Calculated properties

| formula | space group | method | mean atomic volume [Å³/atom] |
|---|---|---|---|
| KPt(CN)3 | C2 | r²SCAN | 19.6 |
| NaB2P2 | Pmm2 | r²SCAN | 17.0 |